Calculated properties

We ran the learned potential PET-MAD, at its own relaxed structure and not DFT's on KLiBi2O6 in R3 and found that its V_0 (MLIP-relaxed structure) is 17.07 Å³/atom, its MLIP formation energy (MLIP-relaxed structures) is -1.297 eV/atom and its formation energy with respect to competing phases, with relaxations and energies from the same ML interatomic potential is 22 meV per atom.
When ordered Ge0.5Si0.5Te in P2_1/m, monoclinic is calculated with the learned potential PET-MAD, at its own relaxed structure and not DFT's, the V_0 (MLIP-relaxed structure) is 28.88 Å³/atom, the MLIP formation energy (MLIP-relaxed structures) is 0.128 eV/atom and the formation energy with respect to competing phases, with relaxations and energies from the same ML interatomic potential is 223 meV per atom.